Computed values

formula	system	theory	remark	thermodynamic transition level ε(+5/+4) relative to the valence band maximum of amorphous InGaZnO₄ [eV]
nitrogen substituting for oxygen near the interface of amorphous SiO₂ on amorphous InGaZnO₄, model 2	3.5 Å deep in a-InGaZnO₄, measured from interface 2	HSE06	one site in one model; a metastable level; includes a wider rearrangement of the stack; an unsure charge correction; its depth differs with its charge; this method missed its lab check	1.29